Calculated properties

| compound | space group | case | functional | remark | weakest principal silicon-29 hyperfine coupling [MHz] | middle principal silicon-29 HFC value by magnitude [MHz] | largest-magnitude principal value of the ²⁹Si hyperfine tensor [MHz] |
|---|---|---|---|---|---|---|---|
| diamond cubic silicon | Fd-3m | interstitial Ru atom (Ru_i), charge +1, spin 1/2, about D2d symmetry, nucleus: Si with 4 Si at 2.35 to 2.38 Å and 1 Ru at 2.77 Å, 2.77 Å from the atom with the most spin, mean of 2 alike | hybrid DFT (HSE06) | rough, as it's sensitive to the k-mesh; the isotropic part lacks core polarization | -4.59 | -5.19 | -9.53 |
| 4H-silicon carbide | - | substitutional Mn on the Si site (Mn_Si), 4H polytype, charge -2, spin 5/2, on the hexagonal site of Si, about C3v symmetry, nucleus: Si with 4 C at 1.82 to 1.90 Å, 3.08 Å from the atom with the most spin, mean of 3 alike | hybrid DFT (HSE06) | the isotropic part lacks core polarization | -4.24 | -4.66 | -5.90 |
| sinoite (disilicon dinitride oxide) | - | vacancy–O defect pair (Vac_Si–O_N), charge -2, spin 1/2, about C1 symmetry, nucleus: Si with 3 N at 1.64 to 1.77 Å and 1 O at 1.65 Å, 3.08 Å from the atom with the most spin | hybrid DFT (HSE06) | the isotropic part lacks core polarization | 9.58 | 10.1 | 11.4 |
| beta-silicon nitride | - | vacancy–P defect pair (Vac_N–P_Si), charge +1, spin 1/2, on the N site with 3 Si at a mean 1.74 Å, about C1 symmetry, nucleus: Si with 3 N at 1.72 to 1.75 Å, 3.1 Å from the atom with the most spin | hybrid DFT (HSE06) | this charge is never the stable one; the isotropic part lacks core polarization | -115 | -117 | -158 |
| low quartz (silica) | - | C–C defect pair (C_Si–C_O), charge -1, spin 1/2, about C1 symmetry, nucleus: Si with 4 O at 1.65 to 1.75 Å and 1 C at 2.08 Å, 2.08 Å from the atom with the most spin | hybrid DFT (HSE06) | this charge is never the stable one; the isotropic part lacks core polarization | 27.8 | 28.5 | 31.1 |
| hafnium silicate | I4_1/amd | Si vacancy defect (Vac_Si), charge +1, spin 3/2, about Cs symmetry, nucleus: Si with 4 O at 1.63 Å, 3.69 Å from the atom with the most spin | hybrid DFT (HSE06) | this charge is never the stable one; a lower, rearranged state exists; the state is in doubt; the ground state is unsure; the isotropic part lacks core polarization | -6.82 | -6.86 | -9.78 |